Q: What does DFT-LDA give for a neutral N vacancy (site 1 of 5) in In4GaN5 (R3m) (30-atom cell, from the pure elements) (remark: doubtful: it includes the strain energy of another functional's geometry)?
A: The formation energy E_f is 1.94 eV.

Task: estimate the PET-OMat-S (machine-learned potential) result for the (100) surface of Fe3N2 (Pnma) (8.5 Å film).
Answer: surface energy per unit area 1.18 J/m^2

Task: estimate the DFT (PBEsol) result for Y2ZnGeN4 (Pm).
Answer: calculated maximum bandgap in the neighbourhood of the Fermi energy 0.684 eV and calculated HOMO-LUMO gap 0.684 eV

Q: What does GAM give for a Pb-for-Bi substitution in Au4InBiSb2 (I4/mmm) (site fraction 1/4) (remark: doubtful: it includes the strain energy of another functional's geometry)?
A: The energy of substitution is 0.00 eV.